Simulation summary

r2SCAN meta-GGA predicts that ScTa2Al4 (I4/mmm, No. 139) has a density of 6.92 g/cm³, an energy above competing phases of 25 meV/atom, a cohesive energy of 5.29 eV/atom and a states at Fermi level of 0.35 per eV per atom.

r2SCAN+rVV10 predicts that GaSe (gallium selenide) (P-6m2, No. 187) has a density of 5.04 g/cm³, an energy above competing phases of -90 meV/atom and a cohesive energy of 3.54 eV/atom. Experimentally, GaSe (hexagonal) has a density of 5.03 g/cm³ (300 K).

r2SCAN+rVV10 gives Sr3BiO (Pm-3m, No. 221) a density of 6.00 g/cm³, an energy above competing phases of 132 meV/atom, a cohesive energy of 3.94 eV/atom and a states at Fermi level of 0.51 per eV per atom.

r2SCAN+rVV10 predicts that Cu3TaTeSe2S (Cm, No. 8) has a density of 6.36 g/cm³, an energy above competing phases of 13 meV/atom and a cohesive energy of 4.50 eV/atom.